compound & functional & result \\
\hline
MoSi$_{2}$(110) surface step SiHBr(a) → SiH(a) + Br(a) (tetragonal phase, Mo/Si-terminated) & rev-vdW-DF2 & d$_{TS}$(Si-Br), breaking bond 2.76 angstrom; rigid-slab imaginary frequency at the first-order saddle point, given as a positive number 51 cm^-1; net Bader charge of the adsorbate at the transition state -0.38 e; ZPE difference between transition state and initial state -0.01 eV \\
reaction SiBr* + H* → HBr* + Si* on Si-terminated C49-TiSi2(021) (axes a < c < b) & rev-vdW-DF2 & d$_{TS}$(Si-Br), breaking bond 3.04 angstrom; Br-H bond length in the transition state (forming bond) 1.67 angstrom; rigid-slab imaginary frequency at the first-order saddle point, given as a positive number 205 cm^-1; net Bader charge of the adsorbate at the transition state -0.21 e; ZPE difference between transition state and initial state -0.09 eV \\